Calculated properties

Crystal	System	Theory	Remark	Result
melt-quenched amorphous InGaZnO4 (quench rate 270 K/ps)	O atom (bonded to 1 Ga and 2 Zn; to 1 In, 1 Ga and 2 Zn without the defect; 2.70 Å from the defect) at interstitial H (charge -1; as a hydroxyl; nearest metals Ga at 2.5 Å, Ga at 2.6 Å, Zn at 2.6 Å, Ga at 2.8 Å and Zn at 2.9 Å)	DFT (r2SCAN)	such values missed their lab check; a learned potential made the glass; it may ionize in a larger cell; metals trap two of the electrons, and in HSE06 such forms are almost never as stable as charge +1	quadrupole coupling C_Q of ¹⁷O -3.36 MHz; field-gradient asymmetry η 0.89
amorphous SiO2 surface bearing 4.1 OH groups per nm²	reaction O-[C3H9Si]* + InMe3 → O-InMe2* + [C3H9Si]Me (InMe3 = trimethylindium) at a full inhibitor layer of (dimethylamino)trimethylsilane (bound by SiMe3(NMe2) + H* → SiC3H9* + C2H7N; 2.8 per nm²), A = 1.45 nm², P = 10 Pa	transition-state theory on rev-vdW-DF2//r2SCAN+rVV10	not checked against measurements; one patch of a glass that a learned potential made; the slab has a lower form; with estimated vibrations	log10 of the net rate per site in s⁻¹, ignoring competing reactions (150 °C) -23.6; log10 of the net rate per site in s⁻¹, ignoring competing reactions (250 °C) -19.6; log10 of the net rate per site in s⁻¹, ignoring competing reactions (350 °C) -16.9